Relaxed structures from a DFT study of Ga on Si's site at the C core of the 90° Shockley partial in SiC (F-43m)

They can include metastable forms and reference structures, such as a clean host or a free molecule. Learned potentials proposed many of the starting structures, and made any amorphous part.

The defect in the dipole's cell (C288GaSi287, net moment 1 μB), relaxed in r2SCAN:
576
Lattice="15.0888 -15.1411 0.0158 16.9147 15.1411 -0.0209 0 0 12.3218" pbc="T T T"
C 12.057 -10.414 0.011
Si 13.832 -9.781 0.01
C 13.826 -7.881 0.006
Si 15.607 -7.255 0.006
C 15.645 -5.363 0.005
C 20.928 -5.381 0.006
Si 22.702 -4.783 0.022
Si 6.602 -4.698 0.01
Si 17.431 -4.735 0.003
C 22.753 -2.901 0.024
C 27.848 -2.919 0.005
C 6.527 -2.802 0.005
C 12.191 -2.82 0.001
C 17.534 -2.846 0
Si 2.878 -2.2 0.009
Si 14.031 -2.199 0.003
C 2.628 -0.31 0.026
C 14.283 -0.314 0.004
Si 0.812 0.324 -0.001
Si 6.047 0.368 0.022
C 16.27 2.211 -0.003
Si 18.075 2.842 -0.006
Si 12.823 2.901 -0.001
C 18.151 4.733 0
C 23.55 4.68 0.029
C 12.864 4.764 0.005
Si 25.359 5.343 0.013
Si 14.63 5.379 0.002
Si 19.952 5.352 0.004
C 9.341 7.243 -0.003
C 14.636 7.254 0.005
C 19.967 7.252 0.002
Si 11.106 7.855 0.02
Si 16.402 7.887 -0.001
Si 21.759 7.883 0.007
C 11.083 9.714 0.047
C 16.366 9.773 -0.005
C 21.733 9.789 -0.005
Si 12.829 10.358 0.005
Si 18.13 10.407 -0.008
C 18.036 12.297 -0.017
Si 10.921 0.504 0.124
Si 23.533 2.743 0.074
Si 24.526 -2.318 0.172
C 25.058 -0.499 0.607
Si 8.8 0.512 1.18
C 26.6 -0.488 1.312
C 13.059 -12.938 1.544
Si 14.812 -12.297 1.548
C 14.742 -10.406 1.548
C 20.033 -10.366 1.531
Si 16.504 -9.771 1.547
C 11.141 -7.867 1.547
C 16.493 -7.885 1.545
C 21.778 -7.881 1.539
Si 18.261 -7.25 1.544
Si 12.931 -7.249 1.547
C 18.291 -5.37 1.543
C 7.549 -5.292 1.547
C 12.97 -5.345 1.547
Si 20.066 -4.754 1.546
Si 9.367 -4.664 1.51
Si 14.772 -4.729 1.546
C 20.144 -2.873 1.54
C 14.876 -2.835 1.548
C 9.407 -2.729 1.453
Si 11.331 -2.157 1.527
Si 16.694 -2.205 1.539
C 22.152 -0.395 1.49
C 16.927 -0.319 1.526
Si 18.755 0.31 1.498
Si 30.173 0.312 1.508
C 3.265 2.229 1.532
C 13.641 2.222 1.54
C 18.948 2.198 1.528
C 8.448 2.32 1.469
Ga 26.248 2.721 1.539
Si 20.788 2.8 1.534
Si 4.982 2.909 1.515
Si 15.423 2.852 1.54
Si 10.201 2.951 1.528
C 15.493 4.737 1.542
C 20.844 4.708 1.542
C 10.219 4.796 1.539
C 26.246 4.782 1.539
Si 6.697 5.406 1.509
Si 11.99 5.384 1.545
Si 17.276 5.367 1.54
C 17.291 7.258 1.54
C 22.668 7.252 1.549
Si 13.749 7.875 1.547
Si 19.073 7.888 1.54
C 13.716 9.748 1.548
C 19.043 9.786 1.535
Si 15.465 10.395 1.535
Si 20.823 10.426 1.534
C 15.376 12.277 1.522
Si 17.112 12.929 1.522
C 16.898 14.819 1.515
Si 11.12 -9.792 1.551
Si 23.548 -7.29 1.55
Si 7.547 -7.231 1.558
C 23.544 -5.445 1.559
Si 25.294 -4.833 1.625
C 3.828 -2.815 1.554
Si 21.919 -2.274 1.553
Si 26.968 -2.319 1.553
Si 5.61 -2.151 1.567
C 5.338 -0.26 1.611
C 11.735 -0.296 1.588
Si 3.476 0.346 1.561
Si 13.493 0.335 1.556
Si 22.659 5.322 1.567
C 11.989 7.243 1.556
C 25.266 -2.993 1.716
C 24.261 2.067 1.657
Si 23.898 0.233 1.861
C 9.087 -0.275 2.911
Si 8.594 -2.111 3.027
C 29.291 -0.344 3.012
Si 21.332 0.268 3.02
Si 27.412 0.278 2.975
Si 7.58 2.955 3.018
C 7.581 4.803 3.044
C 15.722 -12.927 3.087
Si 17.464 -12.283 3.09
C 12.054 -10.42 3.086
C 17.398 -10.401 3.086
Si 13.83 -9.784 3.085
Si 19.149 -9.758 3.081
C 8.437 -7.864 3.105
C 13.826 -7.885 3.085
C 19.133 -7.888 3.083
Si 15.607 -7.257 3.085
Si 20.896 -7.272 3.081
Si 10.236 -7.23 3.083
C 15.646 -5.365 3.084
C 20.904 -5.417 3.085
C 10.257 -5.296 3.073
Si 22.67 -4.844 3.092
Si 12.08 -4.705 3.086
Si 17.431 -4.736 3.083
Si 6.653 -4.643 3.094
C 22.674 -3.021 3.089
C 27.852 -2.905 3.101
C 12.161 -2.802 3.096
C 17.531 -2.849 3.081
C 6.647 -2.668 3.091
Si 2.869 -2.201 3.087
Si 14.021 -2.193 3.09
Si 19.323 -2.224 3.077
C 2.632 -0.308 3.086
C 14.284 -0.308 3.108
C 19.535 -0.338 3.058
Si 0.823 0.324 3.069
Si 16.099 0.325 3.084
Si 10.864 0.355 3.097
C 27.302 2.134 3.142
C 11.013 2.24 3.062
C 16.276 2.211 3.078
C 21.626 2.155 3.108
C 5.828 2.349 3.067
Si 18.082 2.84 3.074
Si 29.031 2.812 3.067
Si 12.79 2.859 3.077
C 12.845 4.736 3.084
C 18.156 4.734 3.078
C 23.546 4.68 3.128
Si 25.36 5.339 3.076
Si 9.344 5.404 3.074
Si 14.62 5.365 3.082
Si 19.958 5.355 3.082
C 14.63 7.244 3.085
C 9.339 7.253 3.083
C 19.977 7.263 3.079
Si 11.109 7.85 3.102
Si 16.398 7.882 3.08
Si 21.774 7.9 3.084
C 11.093 9.699 3.129
C 16.362 9.769 3.076
C 21.764 9.829 3.075
Si 12.829 10.361 3.093
Si 18.126 10.405 3.073
C 18.03 12.294 3.063
Si 14.469 12.917 3.055
Si 6.002 0.504 3.2
Si 23.51 2.747 3.181
Si 24.356 -2.345 3.268
C 23.839 -0.52 3.731
Si 8.116 0.518 4.267
C 22.298 -0.504 4.406
C 26.733 -0.394 4.549
C 13.061 -12.937 4.628
Si 14.815 -12.3 4.629
C 14.739 -10.408 4.628
C 20.033 -10.363 4.63
Si 11.148 -9.787 4.624
Si 16.503 -9.773 4.626
C 11.14 -7.872 4.623
C 16.491 -7.887 4.626
C 21.779 -7.88 4.622
Si 12.934 -7.251 4.623
Si 18.259 -7.254 4.623
Si 23.548 -7.28 4.638
Si 7.544 -7.23 4.638
C 12.971 -5.351 4.622
C 18.287 -5.376 4.624
C 23.545 -5.43 4.645
C 7.548 -5.295 4.636
Si 20.061 -4.766 4.623
Si 9.364 -4.667 4.625
Si 14.774 -4.732 4.624
C 20.133 -2.894 4.621
C 3.813 -2.831 4.622
C 14.88 -2.84 4.624
C 9.401 -2.732 4.623
Si 21.906 -2.329 4.611
Si 26.96 -2.274 4.631
Si 5.581 -2.153 4.628
Si 16.695 -2.206 4.621
C 16.927 -0.32 4.621
Si 3.422 0.341 4.641
Si 13.437 0.343 4.646
Si 18.735 0.315 4.604
Si 30.157 0.312 4.568
C 3.26 2.23 4.619
C 13.63 2.222 4.621
C 18.933 2.204 4.621
C 8.438 2.322 4.553
Si 15.421 2.849 4.618
Si 20.762 2.817 4.625
Si 26.357 2.795 4.628
Si 4.98 2.913 4.621
Si 10.195 2.909 4.598
C 15.491 4.735 4.621
C 20.836 4.719 4.629
C 26.281 4.71 4.618
C 10.215 4.769 4.61
Si 22.651 5.335 4.646
Si 6.699 5.405 4.595
Si 11.985 5.374 4.626
Si 17.275 5.365 4.619
C 11.988 7.236 4.638
C 17.29 7.255 4.619
C 22.664 7.259 4.631
Si 13.749 7.869 4.626
Si 19.072 7.884 4.619
C 13.718 9.741 4.627
C 19.039 9.78 4.613
Si 15.464 10.396 4.615
Si 20.817 10.418 4.613
C 15.374 12.283 4.602
Si 17.112 12.931 4.601
C 16.898 14.822 4.583
Si 25.302 -4.825 4.683
C 25.278 -2.979 4.74
Si 11.293 -2.158 4.651
C 5.183 -0.284 4.678
C 11.571 -0.27 4.693
C 24.558 2.139 4.737
Si 24.988 0.258 4.946
C 7.825 -0.285 5.979
Si 21.512 0.259 6.047
Si 8.322 -2.146 6.1
C 19.627 -0.339 6.103
C 29.365 -0.341 6.124
Si 27.565 0.264 6.078
C 21.684 2.157 6.138
C 5.877 2.258 6.145
Si 7.587 2.941 6.105
C 7.58 4.792 6.13
Si 9.345 5.392 6.149
C 18.036 12.298 6.145
Si 14.472 12.908 6.141
C 15.721 -12.926 6.171
Si 17.462 -12.282 6.172
C 12.056 -10.416 6.17
C 17.399 -10.396 6.168
Si 13.835 -9.781 6.168
Si 19.148 -9.74 6.163
C 8.442 -7.881 6.177
C 13.824 -7.883 6.167
C 19.139 -7.869 6.164
Si 15.607 -7.255 6.166
Si 20.907 -7.252 6.162
Si 10.24 -7.246 6.163
C 15.644 -5.363 6.166
C 20.928 -5.381 6.167
C 10.271 -5.327 6.152
Si 22.702 -4.784 6.183
Si 6.601 -4.698 6.173
Si 12.089 -4.719 6.162
Si 17.432 -4.734 6.164
C 22.753 -2.902 6.185
C 27.848 -2.92 6.167
C 6.526 -2.802 6.168
C 12.19 -2.823 6.163
C 17.535 -2.845 6.162
Si 2.878 -2.199 6.17
Si 14.03 -2.2 6.164
Si 19.336 -2.221 6.153
C 2.629 -0.31 6.188
C 14.283 -0.314 6.166
Si 0.814 0.324 6.161
Si 16.088 0.324 6.154
Si 6.048 0.369 6.182
C 16.269 2.211 6.16
C 27.269 2.156 6.174
C 11.064 2.345 6.154
Si 18.073 2.843 6.158
Si 23.549 2.752 6.221
Si 29.046 2.825 6.151
Si 12.822 2.901 6.16
C 18.15 4.733 6.162
C 23.549 4.68 6.188
C 12.864 4.764 6.166
Si 25.355 5.324 6.159
Si 14.63 5.379 6.163
Si 19.951 5.353 6.166
C 9.341 7.242 6.159
C 14.636 7.254 6.166
C 19.966 7.253 6.163
Si 11.106 7.855 6.18
Si 16.402 7.888 6.16
Si 21.757 7.883 6.167
C 11.083 9.714 6.208
C 16.366 9.774 6.156
C 21.732 9.789 6.157
Si 12.83 10.356 6.166
Si 18.13 10.407 6.153
Si 24.525 -2.322 6.33
Si 10.921 0.504 6.285
C 25.056 -0.502 6.766
Si 8.799 0.512 7.341
C 26.592 -0.497 7.474
C 9.406 -2.732 7.615
C 22.169 -0.383 7.65
C 8.448 2.32 7.63
C 13.061 -12.936 7.704
Si 14.818 -12.296 7.709
C 14.742 -10.406 7.708
C 20.034 -10.366 7.692
Si 11.131 -9.81 7.712
Si 16.506 -9.771 7.707
C 11.131 -7.887 7.708
C 16.493 -7.884 7.706
C 21.778 -7.881 7.7
Si 12.929 -7.257 7.708
Si 23.548 -7.29 7.711
Si 7.546 -7.238 7.719
Si 18.262 -7.25 7.705
C 12.965 -5.352 7.708
C 18.292 -5.369 7.704
C 23.543 -5.445 7.72
C 7.55 -5.298 7.708
Si 20.068 -4.752 7.706
Si 9.366 -4.668 7.671
Si 14.771 -4.732 7.707
C 20.148 -2.869 7.701
C 3.828 -2.814 7.715
C 14.875 -2.837 7.709
Si 21.925 -2.271 7.714
Si 26.967 -2.329 7.714
Si 11.33 -2.158 7.688
Si 16.695 -2.205 7.7
Si 5.61 -2.15 7.728
C 11.734 -0.297 7.749
C 16.929 -0.319 7.687
Si 3.478 0.347 7.722
Si 13.492 0.334 7.718
Si 18.759 0.311 7.659
Si 30.175 0.312 7.669
C 3.269 2.23 7.693
C 13.639 2.221 7.702
C 18.954 2.199 7.689
Si 26.275 2.723 7.709
Si 20.795 2.802 7.695
Si 4.984 2.909 7.676
Si 15.421 2.852 7.701
Si 10.2 2.951 7.689
C 15.492 4.737 7.703
C 20.845 4.708 7.704
C 26.244 4.666 7.699
C 10.219 4.796 7.7
Si 22.657 5.323 7.728
Si 6.698 5.407 7.67
Si 11.99 5.384 7.706
Si 17.275 5.368 7.702
C 11.989 7.243 7.717
C 17.29 7.259 7.701
C 22.667 7.251 7.71
Si 13.75 7.874 7.708
Si 19.072 7.889 7.701
C 13.716 9.748 7.709
C 19.042 9.786 7.696
Si 15.465 10.395 7.696
Si 20.822 10.426 7.695
C 15.375 12.28 7.683
Si 17.112 12.929 7.683
C 16.897 14.82 7.676
Si 25.293 -4.836 7.786
C 5.339 -0.26 7.771
C 24.383 2.106 7.817
C 25.264 -2.996 7.876
Si 23.922 0.232 8.03
C 9.086 -0.276 9.072
Si 27.4 0.265 9.121
C 15.728 -12.926 9.245
Si 17.469 -12.283 9.25
C 12.053 -10.424 9.249
C 17.399 -10.401 9.247
Si 13.833 -9.785 9.248
Si 19.15 -9.757 9.242
C 13.824 -7.887 9.247
C 19.134 -7.887 9.244
Si 15.607 -7.257 9.246
Si 20.896 -7.271 9.242
Si 10.236 -7.237 9.246
C 15.645 -5.366 9.245
C 20.904 -5.416 9.246
C 10.256 -5.302 9.233
Si 12.079 -4.708 9.248
Si 17.431 -4.735 9.244
C 17.533 -2.848 9.241
Si 2.87 -2.201 9.248
Si 19.325 -2.223 9.238
Si 8.594 -2.112 9.188
C 2.633 -0.308 9.246
C 19.541 -0.336 9.217
C 29.284 -0.338 9.169
Si 0.826 0.325 9.229
Si 16.099 0.325 9.244
Si 21.34 0.269 9.18
C 11.012 2.24 9.223
C 16.276 2.211 9.237
C 27.246 2.161 9.21
C 5.828 2.349 9.228
Si 18.082 2.841 9.233
Si 29.036 2.814 9.22
Si 12.789 2.859 9.238
Si 7.58 2.955 9.179
C 12.845 4.736 9.245
C 18.156 4.735 9.238
C 7.581 4.803 9.205
Si 9.344 5.404 9.235
Si 14.619 5.365 9.243
Si 19.958 5.356 9.243
C 14.629 7.244 9.246
C 9.339 7.253 9.244
C 19.976 7.263 9.24
Si 16.398 7.882 9.241
Si 21.773 7.9 9.246
C 16.362 9.769 9.236
C 21.763 9.828 9.235
Si 18.126 10.405 9.234
C 18.03 12.295 9.224
Si 14.467 12.917 9.216
C 8.442 -7.884 9.257
Si 22.671 -4.843 9.253
Si 6.652 -4.643 9.253
C 22.676 -3.02 9.25
C 27.852 -2.907 9.261
C 12.16 -2.804 9.256
C 6.647 -2.669 9.251
Si 14.021 -2.194 9.251
C 14.284 -0.309 9.269
Si 10.863 0.355 9.257
C 21.654 2.155 9.257
C 23.546 4.679 9.29
Si 25.356 5.321 9.251
Si 11.109 7.85 9.263
C 11.092 9.699 9.29
Si 12.829 10.359 9.254
Si 24.358 -2.345 9.43
Si 6.002 0.504 9.361
Si 23.539 2.753 9.352
C 23.843 -0.514 9.895
Si 8.116 0.518 10.428
C 22.301 -0.503 10.566
C 26.733 -0.395 10.699
Si 30.158 0.311 10.729
C 8.438 2.322 10.715
C 16.899 14.822 10.741
C 13.065 -12.938 10.771
Si 14.817 -12.3 10.782
C 14.74 -10.408 10.789
C 20.033 -10.363 10.791
Si 11.149 -9.787 10.794
Si 16.503 -9.773 10.788
C 11.141 -7.872 10.784
C 16.491 -7.886 10.787
C 21.779 -7.879 10.783
Si 12.934 -7.251 10.787
Si 18.259 -7.254 10.784
Si 23.548 -7.28 10.799
Si 7.544 -7.23 10.796
C 12.971 -5.351 10.783
C 18.288 -5.376 10.785
C 23.545 -5.429 10.806
C 7.548 -5.295 10.79
Si 20.061 -4.765 10.784
Si 25.302 -4.825 10.845
Si 9.363 -4.667 10.785
Si 14.774 -4.731 10.785
C 20.134 -2.893 10.782
C 3.813 -2.831 10.783
C 14.881 -2.84 10.784
C 9.401 -2.732 10.783
Si 21.907 -2.328 10.773
Si 26.959 -2.273 10.79
Si 5.581 -2.154 10.788
Si 11.293 -2.158 10.812
Si 16.695 -2.206 10.782
C 5.184 -0.284 10.839
C 16.928 -0.319 10.78
Si 3.422 0.341 10.801
Si 13.437 0.343 10.807
Si 18.736 0.315 10.762
C 3.261 2.23 10.78
C 13.63 2.222 10.781
C 18.936 2.204 10.775
Si 15.421 2.849 10.778
Si 20.767 2.816 10.78
Si 26.358 2.796 10.799
Si 4.98 2.913 10.782
Si 10.195 2.909 10.759
C 15.491 4.735 10.782
C 20.837 4.719 10.787
C 26.281 4.71 10.784
C 10.215 4.769 10.771
Si 22.652 5.334 10.814
Si 6.699 5.405 10.756
Si 11.985 5.374 10.787
Si 17.275 5.365 10.78
C 11.988 7.236 10.799
C 17.29 7.255 10.78
C 22.664 7.258 10.79
Si 13.749 7.869 10.788
Si 19.072 7.884 10.78
C 13.718 9.74 10.788
C 19.039 9.78 10.773
Si 15.464 10.396 10.775
Si 20.818 10.418 10.774
C 15.374 12.283 10.76
Si 17.113 12.93 10.761
C 25.278 -2.978 10.901
C 11.571 -0.27 10.853
C 24.56 2.14 10.905
Si 24.992 0.261 11.118
C 7.825 -0.285 12.141
Si 21.505 0.26 12.211
Si 27.577 0.268 12.225
C 27.333 2.125 12.239
C 15.717 -12.927 12.329
Si 17.459 -12.282 12.332
C 17.398 -10.397 12.328
Si 19.148 -9.741 12.324
C 8.438 -7.862 12.328
C 19.139 -7.869 12.325
Si 20.907 -7.252 12.323
Si 10.24 -7.239 12.327
C 10.272 -5.322 12.312
Si 12.09 -4.716 12.324
Si 19.334 -2.221 12.314
Si 8.322 -2.146 12.26
C 19.622 -0.34 12.263
C 29.372 -0.349 12.282
Si 16.088 0.324 12.313
C 21.666 2.156 12.29
C 5.876 2.258 12.307
C 11.064 2.345 12.315
Si 29.048 2.821 12.301
Si 7.586 2.941 12.267
C 7.58 4.792 12.291
Si 9.345 5.392 12.31
Si 14.474 12.907 12.302
